Computed values

r²SCAN+U run on ilmenite-type MnNiO₃ finished: average on-site force constant of Ni = 206 N/m, average on-site force constant of Mn = 469 N/m, average on-site force constant of O = 248 N/m
r²SCAN+rVV10 run on tetragonal As₄Mg₂SiSn (space group I-4) finished: average on-site force constant of Mg = 94 N/m, average on-site force constant of Sn = 171 N/m, average on-site force constant of Si = 207 N/m, average on-site force constant of As = 153 N/m
r²SCAN run on chalcopyrite cadmium germanium diphosphide finished: average on-site force constant of Cd = 97 N/m, average on-site force constant of Ge = 204 N/m, average on-site force constant of P = 176 N/m
r²SCAN+rVV10 run on monoclinic Ag₂HgSe₂SiTe₂ (space group C2) finished: average on-site force constant of Ag = 52 N/m, average on-site force constant of Hg = 57 N/m, average on-site force constant of Si = 197 N/m, average on-site force constant of Te = 116 N/m, average on-site force constant of Se = 124 N/m
r²SCAN run on orthorhombic BiCa₂O₆V (space group Cmc2₁) finished: average on-site force constant of Ca = 122 N/m, average on-site force constant of Bi = 246 N/m, average on-site force constant of V = 811 N/m, average on-site force constant of O = 203 N/m
r²SCAN+rVV10 run on rhombohedral Br₉Cs₃Er₂ (space group R-3c) finished: average on-site force constant of Cs = 18 N/m, average on-site force constant of Er = 160 N/m, average on-site force constant of Br = 57 N/m
r²SCAN run on tetragonal AgAlMg₂S₄ (space group I-42m) finished: average on-site force constant of Ag = 44 N/m, average on-site force constant of Mg = 110 N/m, average on-site force constant of Al = 210 N/m, average on-site force constant of S = 143 N/m
r²SCAN run on CaZr(SO4)3 (space group R3c) finished: average on-site force constant of Ca = 154 N/m, average on-site force constant of Zr = 382 N/m, average on-site force constant of S = 1266 N/m, average on-site force constant of O = 377 N/m
r²SCAN run on thortveitite (scandium pyrosilicate) finished: average on-site force constant of Sc = 259 N/m, average on-site force constant of Si = 722 N/m, average on-site force constant of O = 317 N/m
r²SCAN+U run on monoclinic O₆Se₂V (space group P2₁/c) finished: average on-site force constant of V = 368 N/m, average on-site force constant of Se = 495 N/m, average on-site force constant of O = 236 N/m
r²SCAN run on orthorhombic Ca₃O₇Sn₂ (space group Cmc2₁) finished: average on-site force constant of Ca = 136 N/m, average on-site force constant of Sn = 428 N/m, average on-site force constant of O = 183 N/m
r²SCAN run on monoclinic Ag₂Ga₂SSe₃ (space group C2) finished: average on-site force constant of Ag = 47 N/m, average on-site force constant of Ga = 155 N/m, average on-site force constant of Se = 132 N/m, average on-site force constant of S = 141 N/m
r²SCAN run on cubic Mg₆MnSe₈ (space group Fm-3m) finished: average on-site force constant of Mg = 65 N/m, average on-site force constant of Mn = 156 N/m, average on-site force constant of Se = 96 N/m
r²SCAN run on YAg3P2S8 (space group C2/c) finished: average on-site force constant of Ag = 41 N/m, average on-site force constant of Y = 121 N/m, average on-site force constant of P = 362 N/m, average on-site force constant of S = 148 N/m
r²SCAN+rVV10 run on monoclinic CeK₂Se₄Sr (space group P2/m) finished: average on-site force constant of K = 34 N/m, average on-site force constant of Sr = 86 N/m, average on-site force constant of Ce = 147 N/m, average on-site force constant of Se = 73 N/m
r²SCAN+rVV10 run on Sn3F8 (space group P21/c) finished: average on-site force constant of Sn = 276 N/m, average on-site force constant of F = 110 N/m
r²SCAN run on cubic BiMg₂O₄ (space group Fd-3m) finished: average on-site force constant of Bi = 336 N/m, average on-site force constant of Mg = 157 N/m, average on-site force constant of O = 150 N/m
r²SCAN+U run on orthorhombic GaInMnO₄ (space group Imma) finished: average on-site force constant of Mn = 149 N/m, average on-site force constant of In = 285 N/m, average on-site force constant of Ga = 292 N/m, average on-site force constant of O = 191 N/m
r²SCAN run on monoclinic FO₄Sb₃ (space group P2₁/c) finished: average on-site force constant of Sb = 306 N/m, average on-site force constant of O = 204 N/m, average on-site force constant of F = 77 N/m
r²SCAN run on pyrite-type lead(IV) oxide finished: average on-site force constant of Pb = 261 N/m, average on-site force constant of O = 158 N/m
r²SCAN run on trigonal MgCO₃ (magnesium carbonate) (space group P321) finished: average on-site force constant of Mg = 146 N/m, average on-site force constant of C = 937 N/m, average on-site force constant of O = 420 N/m
r²SCAN+rVV10 run on monoclinic NH₄LiPO₃F (ammonium lithium monofluorophosphate) (space group P2₁/c) finished: average on-site force constant of Li = 85 N/m, average on-site force constant of P = 1066 N/m, average on-site force constant of O = 357 N/m, average on-site force constant of N = 1013 N/m, average on-site force constant of H = 254 N/m, average on-site force constant of F = 202 N/m
r²SCAN+U run on triclinic CaFeO₈P₂Sr (space group P-1) finished: average on-site force constant of Sr = 98 N/m, average on-site force constant of Ca = 155 N/m, average on-site force constant of Fe = 156 N/m, average on-site force constant of P = 998 N/m, average on-site force constant of O = 323 N/m
r²SCAN run on In3GaO6 (space group Ia-3) finished: average on-site force constant of In = 280 N/m, average on-site force constant of Ga = 207 N/m, average on-site force constant of O = 196 N/m